formula & system & theory & remark & log10 of the rate constant of crossing the barrier in s⁻¹ (100 °C) & log10 of the rate constant of crossing the barrier in s⁻¹ (200 °C) & log10 of the rate constant of crossing the barrier in s⁻¹ (300 °C) & log10 of the rate constant of crossing the barrier in s⁻¹ (400 °C) \\
\hline
non-crystalline SiO$_2$ with 4.1 surface OH per nm² & reaction O-H* + O-Ni(C5H5)* → (O)2Ni* + CpH (later ligand exchange; following O-H* + NiCp2 → O-Ni(C5H5)* + CpH; the grafted Ni is bonded to one O and one OH of the surface), 1.45 nm² surface cell & transition-state theory on rev-vdW-DF2//r2SCAN+rVV10 & r2SCAN+rVV10 missed its lab check on barriers; a higher saddle may lie on the way; a lower path may exist; one patch of a glass that a learned potential made; the products lie above the transition state & -2.9 & 0.4 & 2.6 & 4.1 \\